DD-PBE0 on HSE06 geometries gives a W-on-Hf substitution neighboring a Mg-on-Hf substitution (W_Hf–Mg_Hf) in baddeleyite-type HfO2 (charge -2, spin 1, about C1 symmetry, nucleus: O with 1 Hf at 1.99 Å, 1 W at 2.00 Å and 1 Mg at 2.03 Å, 2.0 Å from the atom with the most spin) an a_iso(¹⁷O) of -0.59 MHz, an A_dip(¹⁷O) (A∥ = A_iso + 2A_dip) of -2.37 MHz, a ¹⁷O C_Q of -2.39 MHz and a Voronoi atomic spin population ρ of 0.051 electrons.